HZO (HfZrO₄) [Pc], aluminum at the hafnium position next to gallium at the hafnium position, polar orthorhombic phase, Hf and Zr in alternate (001) planes, charge -1, spin 1/2, about C1 symmetry, nucleus: Zr with 7 O at 2.02 to 2.31 Å, 2.22 Å from the atom with the most spin; HSE (remark: this charge is never the stable one; the isotropic part lacks core polarization); axial hyperfine parameter b of ⁹¹Zr (defined by A∥ = a + 2b): -0.52 MHz